a-SiO₂ with 4.1 F atoms/nm², etch step (*O)SiF3 + HF(g) + HF(g) → *OH + HF(g) + SiF4(g) (HF breaking the last Si-O back bond, with a second HF as the proton's relay; once the site has reacted with 2 HF), reaction site: Si, initial bonds to F: 1.56, 1.57 and 1.57 Å, to O: 1.60 Å, bond broken: 1.60 Å, cell area: 1.45 nm²
functional: transition-state theory on HSE06-D3(BJ)//r²SCAN+rVV10
remark: r2SCAN+rVV10 missed its lab check on barriers; one patch of a glass that a learned potential made; one site of one small amorphous model; the surface is metastable, as it has a lower form
log10 of the forward rate constant (s⁻¹) at 25 °C, starting from the adsorbed reactant: -10.7
log10 of the forward rate constant (s⁻¹) at 250 °C, starting from the adsorbed reactant: -1.6
log10 of the forward rate constant (s⁻¹) at 600 °C, starting from the adsorbed reactant: 3.2

β-Si3N4(0001) with 6.0 NH2 and 6.0 NH per nm², reaction B-N-H* + BCl3 → B-N-BCl2* + HCl (next cycle's ligand exchange; following N-H* + BCl3 → N-BCl2* + HCl and then N-BCl2* + NH3 → N-BCl(NH2)* + HCl and then N-BCl(NH2)* + NH3 → N-B(NH2)2* + HCl; the grafted B is bonded to one NH of the surface), 1.50 nm² cell
functional: transition-state theory on RPBE//r²SCAN+rVV10
remark: r2SCAN+rVV10 missed its lab check on barriers
log_10 k(100 °C) for barrier crossing by the adsorbed reactant (k in s⁻¹): 9.5
log_10 k(200 °C) for barrier crossing by the adsorbed reactant (k in s⁻¹): 10.2
log_10 k(300 °C) for barrier crossing by the adsorbed reactant (k in s⁻¹): 10.6
log_10 k(400 °C) for barrier crossing by the adsorbed reactant (k in s⁻¹): 11.0

clean Si(111)-2×2 with adatoms, reaction B(CH3)3(g) → B(CH3)2* + CH3* (dissociative adsorption; B(CH3)2 goes to the Si rest atom and CH3 to the Si adatom) at an adatom and the nearest rest atom (bare Si and bare Si), 1.54 nm² cell
functional: transition-state theory on HSE06-D3(BJ)//r²SCAN+rVV10
remark: r2SCAN+rVV10 missed its lab check on barriers
base-10 logarithm of the rate constant (s⁻¹) at 400 °C, with the adsorbed state as the initial state: 7.0
base-10 logarithm of the rate constant (s⁻¹) at 600 °C, with the adsorbed state as the initial state: 8.3
base-10 logarithm of the rate constant (s⁻¹) at 800 °C, with the adsorbed state as the initial state: 9.2
base-10 logarithm of the rate constant (s⁻¹) at 1000 °C, with the adsorbed state as the initial state: 9.8

Ge(100)-(2×1), with one H on each dimer atom, reaction Ge-H* + AlMe3 → Ge-Me* + AlHMe2 (ligand's swap with surface hydrogen), 1.28 nm² cell
functional: transition-state theory on rev-vdW-DF2//r²SCAN+rVV10
remark: not checked against measurements
base-10 logarithm of the rate constant (s⁻¹) at 300 °C, with the adsorbed state as the initial state: 3.7
base-10 logarithm of the rate constant (s⁻¹) at 400 °C, with the adsorbed state as the initial state: 4.9